Calculated properties

Compound; Space group; System; Method; Workfunction [eV]
Au3Cu(11-20); R-3m; slab thickness = 8.5 Å; DFT-PBEsol; 5.01